First-principles data

r2SCAN+rVV10 predicts that Tl3SbS3 in R3m has a computed Eg^dir (with SOC) of 1.48 eV.
r2SCAN+rVV10 gives C10H16N2O8 in P-1 a cv at 298 K of 1.15 J/g·K.